First-principles data

monoclinic HfO2, Nb_Hf–Si_Hf pair, q = -2, S = 1/2, approximately C1 symmetry; r²SCAN on HSE06 geometries (remark: may be spin-contaminated); integrated spin density summed over all Hf sites: 0.05 electrons; integrated spin density summed over all Nb sites: 1.45 electrons; integrated spin density summed over all O sites: 0.09 electrons; integrated spin density summed over all Si sites: -0.60 electrons